DFT results

Crystal, Theory, Nearest-neighbour Ta_ads–Al_surf distance [Å], Shortest Ta(adsorbate)–Ta(surface) bond length [Å], Nearest-neighbour C_ads–Al_surf distance [Å], Nearest-neighbour C_ads–Ta_surf distance [Å], Nearest-neighbour O_ads–Al_surf distance [Å], Longest Ta-C bond length in the adsorbate [Å]
TaCp(CO)3 adsorbed on Al-terminated Al3Ta(110), rev-vdW-DF2, 2.75, 3.43, 2.20, 2.11, 1.91, 2.46